YTcB2 (Pnma) was studied in HSE06 with spin-orbit coupling, where its band gap by HSE06 with spin-orbit coupling equals 0.00 eV and its inversion energy by HSE06 (negative if inverted) equals -0.09 eV. Cs2LiAlCl6 (P-3m1) was studied in r2SCAN+rVV10, where its net magnetic moment equals 0.0 μB per atom. Ca3Lu2Ta2Mo3O20 (C2/c) was studied in r2SCAN with the gap of HSE06, with independent particles, where its highest principal long-wave refractive index equals 2.07 and its energy of the single oscillator that stands for its dispersion equals 9.2 eV. Li2Ti2CoIrSi2 (I-42d) was studied in DFT (r2SCAN), where its shear modulus equals 107 GPa and its Young's modulus equals 266 GPa. SnGeSe2 (R3m) (temperature: 300, bands: hse06, carriers: holes, doping: 19) was studied in r2SCAN's bands fitted to HSE06's (with spin-orbit coupling), where its band gap of the bands used, in HSE06 with spin-orbit coupling equals 0.45 eV. BeGeB2P4 (I-4) was studied in evGW0 from r2SCAN, where its least direct gap by evGW0 equals 2.05 eV. Within DFT (r2SCAN), TaNbFeOsSb2(100) surface (Pmm2) (NSP calculation) is found to have a work function of 4.0 eV. Within r2SCAN+U, NiPdO3 (C2/m) is found to have a formation energy of -0.8 eV per atom. Within r2SCAN+rVV10, HgIn6Te4(10-2) surface (P-1) is found to have a surface energy of 0.4 J/m². Sc6ZrN7 (C2/m) was studied in DFT (r2SCAN), where its formation energy equals -2.2 eV per atom. Ba3MgTiWO9 (P63mc) was studied in hybrid DFT (HSE06), where its volume equals 14 Å³ per atom. ScIrTe(210) surface (Pnma) was studied in r2SCAN+rVV10, where its surface energy equals 1.0 J/m².